First-principles data

hydrolysis of the Si–N bond in the silicon nitride cluster model Si(OH)₃-N(SiH₃)₂ by water in aqueous solution (3 further explicit waters, in pure water, associative path) was studied in ωB97M-V/SMD//B3LYP-D4 (remark: this method missed its lab check), where its electronic energy of the reactant complex relative to the separated reactants equals -42.5 kJ/mol, its electronic energy of the first transition state relative to the separated reactants (Si-O forms and 2 H transfers) equals 29.8 kJ/mol, its electronic energy of the first intermediate relative to the separated reactants (adduct) equals 25.8 kJ/mol, its electronic energy of the second transition state relative to the separated reactants (H transfer) equals 39.8 kJ/mol, its electronic energy of the second intermediate relative to the separated reactants (adduct) equals -16.2 kJ/mol and its electronic energy of the third transition state relative to the separated reactants (Si-N breaks) equals -14.3 kJ/mol.